Q: What does HSE06+SOC give for Ga0.875In0.125Sb/In0.125Al0.1875Ga0.6875Sb (substrate: GaSb(001))?
A: The conduction band offset ΔEc (positive if lower in the first layer) is 0.183 eV, the valence band offset ΔEv (positive if lower in the second layer) is 0.082 eV, the calculated Eg(first layer) is 0.453 eV and the calculated Eg(second layer) is 0.717 eV.

Task: estimate the r2SCAN result for interfacial Sb_As in TiN(001)/In0.5Ga0.5As(001) (1.44×10¹⁴ cm⁻²) (remark: an idealized interface; this method failed its lab check on Si and Ge).
Answer: segregation energy from bulk In0.5Ga0.5As -0.38 eV

Task: estimate the r2SCAN result for substitutional Cd on the Ga site at the InAs/GaSb(001) interface (1.33×10¹⁴ cm⁻²).
Answer: E(Ga site, bulk GaSb) − E(main interface site) 0.03 eV, ΔE vs. main interface site (Ga site, GaSb atomic layer 8) 0.03 eV, energy to move the impurity from the main interface site to the Ga site in the fourth atomic layer of GaSb 0.03 eV and energy difference ΔE (Ga site in the 2nd GaSb atomic plane minus main interfacial site) 0.00 eV

Q: What does r2SCAN+rVV10 with HSE06 band edges give for rhombohedral alumina(0001) on top of trigonal tin disulfide (0001)?
A: The valence band offset ΔEv (positive if lower in the substrate) is -0.16 eV and the conduction band offset ΔEc (positive if lower in the substrate) is 5.75 eV.

Task: estimate the r2SCAN+rVV10 with HSE06 band edges result for a cubic cobalt disilicide (110)/tetragonal strontium molybdate (001) stack (remark: this method failed a lab check: a barrier's change between two metals on one substrate).
Answer: Ec − EF at the interface 0.75 eV and EF − Ev at the interface 4.43 eV

Task: estimate the r2SCAN+rVV10 result for tetragonal AlInAs2(100) [zincblende (110)] deposited on hexagonal SrCuAs(10-12).
Answer: work of separation (WoS) 1.29 J/m^2, minimum distance across the interface d_min 2.44 Å and interface dipole (ID) 1.37 eV

Q: What does r2SCAN+rVV10 with HSE06 band edges give for monoclinic ditellurium pentoxide (001) on top of tetragonal magnesium fluoride (101)?
A: The valence band offset ΔEv (positive if lower in the substrate) is 2.39 eV and the conduction band offset ΔEc (positive if lower in the substrate) is -3.91 eV.

Task: estimate the r2SCAN result for an a-Ta0.6Sc0.4O2.1 gate dielectric on gallium nitride (remark: a learned potential made the glass).
Answer: insulator density 6.029 g/cc and optical dielectric constant of the insulator 3.941

Task: estimate the r2SCAN with HSE06 band edges result for a crystalline Mo3Ti/a-HfO2 stack (remark: a learned potential made the glass; doubtful).
Answer: EF − Ev at the interface 4.024 eV

Task: estimate the r2SCAN with hybrid band edges result for an a-Si0.9P0.1O1.76N0.2 gate dielectric on gallium nitride (remark: a learned potential made the glass).
Answer: valence-edge offset (hole barrier) 1.68 eV

Task: estimate the r2SCAN with hybrid band edges result for an a-La0.7Ga0.3O1.5 gate dielectric on gallium nitride (remark: a learned potential made the glass; this method failed a lab check: barrier for electrons).
Answer: conduction-edge offset (insulator relative to the semiconductor) 1.537 eV

Task: estimate the r2SCAN+rVV10 result for Fm-3m Ba2MgWO6(100) on P4/nmm CaHBr(001).
Answer: work of separation (WoS) 0.42 J/m^2, minimum distance across the interface d_min 2.87 Å and interface dipole (ID) 0.75 eV

Task: estimate the r2SCAN+rVV10 result for cubic hafnium nitride (100) deposited on ferroelectric orthorhombic zirconia(100).
Answer: minimum distance across the interface d_min 2.05 Å and interface dipole (ID) -1.75 eV

Task: estimate the r2SCAN result for the YGe–germanium(100) interface.
Answer: energy per unit interface area 0.64 J/m^2

Task: estimate the r2SCAN+rVV10 result for tetragonal titanium aluminide (110) deposited on cubic silver chloride (100).
Answer: minimum distance across the interface d_min 2.44 Å and interface dipole (ID) 0.50 eV

Task: estimate the r2SCAN result for interfacial Ga_In in TiN(001)/InP(001) (0.72×10¹⁴ cm⁻²) (remark: the Fermi level reaches a band edge; an idealized interface; this method failed its lab check on Si and Ge).
Answer: Schottky barrier height change for electrons relative to the clean interface 0.01 eV

Q: What does HSE06+SOC give for InAs0.375P0.625/In0.8125Al0.1875As on AlSb(110)?
A: The conduction band offset ΔEc (positive if lower in the first layer) is 0.013 eV, the valence band offset ΔEv (positive if lower in the second layer) is -0.102 eV, the calculated Eg(first layer) is 0.421 eV and the calculated Eg(second layer) is 0.333 eV.

Task: estimate the r2SCAN+rVV10 result for R-3 Mo3Te4(10-11) on P63/mmc Zr(10-10).
Answer: work of separation (WoS) 2.38 J/m^2, minimum distance across the interface d_min 2.75 Å and contact potential difference 1.23 eV

Task: estimate the r2SCAN result for the trinickel silicide–germanium(111) interface.
Answer: energy per unit interface area 0.84 J/m^2

Task: estimate the r2SCAN result for the Er5Ga3–zinc oxide (000-1) interface.
Answer: energy per unit interface area -5.83 J/m^2

Q: What does r2SCAN+rVV10 with HSE06 band edges give for rhombohedral molybdenum disulfide (0001) on top of indium monoselenide (0001) [P63/mmc]?
A: The valence band offset ΔEv (positive if lower in the substrate) is 0.19 eV and the conduction band offset ΔEc (positive if lower in the substrate) is 0.48 eV.

Q: What does r2SCAN with HSE06 band edges give for Ti3W on amorphous HfO2 (remark: a learned potential made the glass; doubtful)?
A: The EF − Ev at the interface is 4.281 eV.

Task: estimate the r2SCAN result for the calcium monosilicide–diamond(111) interface.
Answer: energy per unit interface area 3.19 J/m^2

Task: estimate the r2SCAN+rVV10 result for zircon-type hafnium silicate (110) deposited on cubic tantalum nitride (100) (remark: this method missed its lab check).
Answer: film's out-of-plane static permittivity 11.4